First-principles data

formula  case  method  restoring force on TiO at 9.24 fs [eV/Å]  restoring force on TiO at 19.42 fs [eV/Å]  restoring force on TiO at 30.68 fs [eV/Å]  restoring force on TiO at 43.76 fs [eV/Å]  restoring force on TiO at 59.07 fs [eV/Å]  restoring force on TiO at 78.57 fs [eV/Å]
initially bare TiN(100), then modified (N replaced by O: 2.8 per nm²)  recoil ejection of TiO from the surface, kick along the outward normal to the group TiO as a whole with ligands that it shared with its neighbours, which has 3 Ti-N, 1 Ti-O and 4 O-Ti bonds to the surface and whose Ti lies 0.22 Å below the highest atom, 0.71 nm² cell at 0 K, one trajectory after a recoil of 11.07 eV  r2SCAN molecular dynamics  2.97  4.06  4.53  2.98  1.93  1.63